[r2SCAN+U] Ga2VO4 (space group Imma): bulk modulus K = 200 GPa